DFT results

Task: estimate the DFT-r2SCAN result for a dilute B solute on Si's site in Rh4Si5 [P21/m] (remark: with a chemical potential of -0.1 eV for the replaced atom).
Answer: heat of solution ΔH_sol from the pure element 0.82 eV

Q: What does DFT-r2SCAN give for a dilute Fe impurity in φ-Mn3Al10 (remark: it replaces Mn; with a chemical potential of -0.93 eV for the replaced atom)?
A: The heat of solution ΔH_sol from the pure element is -0.91 eV.